r²SCAN+rVV10 run on cluster of 6 tin atoms on the tungsten (110) surface with half a monolayer of oxygen ordered (2×1) in threefold hollow sites, lowest-energy 3D or upright configuration finished: minimum intra-cluster Sn-Sn bond length = 2.83 Å, nearest-neighbour distance to surface O = 2.18 Å, cluster charge by Bader (QTAIM) partitioning = 1.23 e, total Hirshfeld spin moment of the cluster = 0.0 μB, cluster–support adhesion energy, E_adh (gas-phase cluster fixed in the adsorbed geometry as reference, positive for binding) = 9.11 eV
rev-vdW-DF2 run on the reaction CH3CH(CH3)OH* → CH3CH(CH2)OH* + H* on Ru(0001) precovered with 2.0 CH2CHCHCH2 per nm², 1.02 nm² cell (remark: this method missed its lab check on clean surfaces' barriers; any barrier to entering the layer is left out) finished: apparent activation barrier, referenced to the gas-phase reactant = 0.09 eV
HSE run on HfZrO₄ [Pc], Nᵢ, overall spin moment 1 μB when the defect charge is +2, 0 μB when it is +1, metastable arrangement when it is +1 (remark: the host also self-traps holes; such energies were too low in their lab check) finished: vertical emission energy for radiative hole capture at charge state +1 = 0.09 eV, vertical absorption energy for exciting a valence band electron to the defect at charge +2 = 3.33 eV
r²SCAN run on ruthenium interstitial in amorphous MgAl₂O₄, Fermi level at the middle of the band gap (remark: not checked against measurements; a learned potential made the glass) finished: thermodynamically stable charge state = 1 e
rev-vdW-DF2 run on Si adsorbed on free-standing monolayer 1T-HfS₂ (remark: a carrier spreads over the cell; such values missed their lab check) finished: (+2/+1) charge transition level above the VBM = 0.62 eV, (+2/+1) charge transition level below the CBM = 0.61 eV, (+2/+1) transition level referenced to vacuum = -5.90 eV, (+1/0) charge transition level above the VBM = 0.97 eV, donor ionization energy (+1/0) = 0.25 eV, (+1/0) transition level referenced to vacuum = -5.55 eV
r²SCAN run on oxygen vacancy with incorporated hydrogen near the interface between amorphous HfO₂ and the amorphous SiO₂ beneath it, distance from interface 1 into the amorphous HfO₂: 2.7 Å (remark: one site in one model; includes a wider rearrangement of the stack; a lower structure may be missing; not checked against measurements) finished: H binding energy with EF at midgap of a-HfO₂ (free-atom reference, positive = bound) = 2.56 eV
a collision-limit estimate on r²SCAN-D4//PBE0-D3(BJ) run on the gas-phase reaction Mn(C5Me5)2 → Mn(C5Me5) + C5Me5 (remark: not checked against measurements; the functionals disagree widely) finished: maximum possible log10 k∞ at 200 °C, k∞ in s⁻¹ = -12.3, maximum possible log10 k∞ at 300 °C, k∞ in s⁻¹ = -6.4, maximum possible log10 k∞ at 400 °C, k∞ in s⁻¹ = -2.3
ωB97M-V/SMD//B3LYP-D4 run on cleavage of Si-O in Si(CF₃)(OH)₂-OSiH₃ by H₃PO₄ in water, Si(CF₃)(OH)₂-OSiH₃ being a cluster model of either a low-k film or a silane monolayer, 3 added explicit waters, c(etchant) = 1 mol/L, along the associative path (remark: this method missed its lab check; in ωB97M-V/SMD it lies below a neighboring minimum, so is no barrier from that side) finished: Gibbs energy ΔG of transition state 2 (transfer of hydrogen) relative to the infinitely separated reactants at 25 °C = 37.0 kJ/mol